r2SCAN meta-GGA run on SrGeN2 (space group Pbca) finished: ρ_calc = 5.10 g cm⁻³, cohesive energy Ec = 4.51 eV atom⁻¹
r2SCAN meta-GGA run on Al3NiCo2 (space group No. 164) finished: compression modulus = 177 GPa
r2SCAN meta-GGA run on TaAg3Te4 (space group No. 215) finished: cell volume per atom = 33.5 Å³/atom
r2SCAN meta-GGA run on InP2O2N3 (space group No. 14) finished: ρ_calc = 4.77 g cm⁻³, cohesive energy Ec = 4.79 eV atom⁻¹